## Y2Ru3Ir in R-3m, (10-17) surface
r2SCAN results
work function φ: 3.51 eV

## YZrRe3Os in P63mc, (11-20) surface
r2SCAN results
work function φ: 4.04 eV

## tetragonal Au2Hf in I4/mmm, tetragonal, (001) slab
r2SCAN results
work function φ: 5.28 eV

## ZrTiSe4 in P2/m, (001) surface
r²SCAN+rVV10 results
work function φ: 5.59 eV

## monoclinic O6Ti8Yb in C2/m, monoclinic, (103) slab
r2SCAN results
work function φ: 3.49 eV

## orthorhombic Ge3Li2Nd2 in Cmcm, orthorhombic, (112) slab
r2SCAN results
work function φ: 3.53 eV

## tetragonal Ir3KSi3Sr in P4/nmm, tetragonal, (001) slab
r²SCAN+rVV10 results
work function φ: 2.18 eV

## hexagonal Hf2HgLuN2 in P63/mmc, hexagonal, (10-14) slab
r2SCAN results
work function φ: 3.88 eV

## cubic FeGaRh2 in Fm-3m, cubic, (111) slab
r2SCAN results
work function φ: 4.05 eV

## tetragonal HfSbSc in I4/mmm, tetragonal, (001) slab
r2SCAN results
work function φ: 2.84 eV

## ScRu2Ga in P4/mmm, (221) surface
r2SCAN results
work function φ: 3.94 eV

## C15 Co2Sc, (311) slab
r2SCAN results
work function φ: 3.86 eV

## hexagonal Ir4Re3 in P63/m, hexagonal, (10-12) slab
r2SCAN results
work function φ: 5.06 eV

## Mn2TaGa in Fm-3m, (210) surface
r2SCAN results
work function φ: 4.06 eV

## orthorhombic Ir2Os in Cmcm, orthorhombic, (100) slab
r²SCAN+rVV10 results
work function φ: 5.09 eV

## monoclinic Ge3Ni5 in C2/c, monoclinic, (001) slab, nonmagnetic calculation
r2SCAN results
work function φ: 4.79 eV

## B2 HfRu, (110) slab
r2SCAN results
work function φ: 4.36 eV

## V4Zn2C3 in P-3m1, (0001) surface
r2SCAN results
work function φ: 4.36 eV

## tetragonal C4PaTh3 in P4/mmm, tetragonal, (111) slab
r²SCAN+rVV10 results
work function φ: 2.25 eV

## trigonal Ga3NTi2 in P-3m1, trigonal, (01-12) slab
r²SCAN+rVV10 results
work function φ: 3.91 eV

## orthorhombic BOTi3 in Cmcm, orthorhombic, (132) slab
r2SCAN results
work function φ: 3.58 eV

## tetragonal GeRuSm in P4/nmm, tetragonal, (001) slab
r2SCAN results
work function φ: 2.43 eV

## Ti7S6 in P63/mmc, (0001) surface
r²SCAN+D4 results
work function φ: 5.79 eV

## hexagonal BaPd in P63/mmc, hexagonal, (21-30) slab
PBEsol results
work function φ: 2.29 eV